Computed values

| formula | symmetry | case | method | result |
|---|---|---|---|---|
| InGa5N6 | Cm | +3% uniaxial strain along [100] | GGA-PBEsol | atomic volume 12 Å3/atom |
| GeAs₂S₂Te₂ | I-4m2, tetragonal | - | PET-MAD-S 1.6 (machine-learned potential) | wavenumber of the lowest-lying optical phonon at the Brillouin zone centre (negative if imaginary) -175.1 cm⁻¹ |